First-principles data

## MgWO₄(100) surface in P4̄3m
DFT (r2SCAN) results
remark: may be polar
surface energy γ: 2.96 J/m²